According to HSE06 ΔSCF on r2SCAN+rVV10 geometries, an O atom (bonded to C, and to Zn of the surface) of intact adsorbed CO2 on InGaZnO<sub>4</sub> (amorphous, bare surface) (coverage 0.86 × 10¹⁴ cm⁻²) (remark: not checked against measurements; one small patch, and a learned potential made the glass; a bond of the surface opens) has an O 1s binding energy shift relative to O bonded to C in gas-phase CO<sub>2</sub> of -3.43 eV.